Ga2 Hf6 Ni1 in P-62m by WC (remark: doubtful: it includes the strain energy of another functional's geometry) -> energy of formation -0.40 eV per atom
Ag2 Au1 Zr1 in Pmm2 by PET-MAD-S 1.6 (machine-learned potential) (remark: doubtful: it relaxed to a cell whose proportions differ from the given one's by over 8%) -> energy of formation -0.20 eV per atom
SrCaI2Br2 in P-1 by DFT-r2SCAN -> energy of formation -2.23 eV per atom
CsNbCl6 in R-3 by DFT (LDA) -> energy of formation -1.72 eV per atom
AgGaSe2 (AGSe) in Pmn2_1 by optB88-vdW (remark: doubtful: it includes the strain energy of another functional's geometry) -> energy of formation -0.35 eV per atom [lab value: AgGaSe2 (I-42d): formation enthalpy = -239.4 kJ/mol (298 K, EMF)]
K3Cu3As2 in R-3m by PET-OMat-S (machine-learned potential) -> energy of formation -0.31 eV per atom
Bi1 Cu2 La1 O2 Te2 in P4mm by DFT-PBEsol -> energy of formation -1.23 eV per atom
Al1 Rh2 Sc1 in Fm-3m by DFT-HSE06 -> energy of formation -1.36 eV per atom